Simulation summary

HfF4(100), top Hf atom (originally bonded to 6 F) carrying 4 CF3COO (the surface has 4 F fewer), 1.52 nm² cell
functional: r2SCAN+rVV10
remark: a state may be metastable
Bader partial charge on the hafnium atom: 2.94 e
total Bader charge on the ligands: -2.81 e
Δz(Hf), outward positive: 0.13 Å
d_min(Hf–surface): 2.03 Å
no. of Hf-surface bonds left: 5